Calculated properties

tetragonal Na$_{2}$SbPN$_{4}$ (#82)
functional: LDA
alloy formation enthalpy from the I$\bar{4}$2d parent compounds NaPN$_{2}$ and NaSbN$_{2}$: 9.496 meV per atom
hole conductivity effective mass (directional harmonic mean): 1.570 mₑ
G$_{H}$: 49.60 GPa
Hill-averaged Young's modulus: 126.9 GPa
maximum zone-centre phonon frequency ω$_{max}$ of the modelled cell: 894.4 cm^-1
polycrystalline Poisson's ratio ν (Hill average): 0.279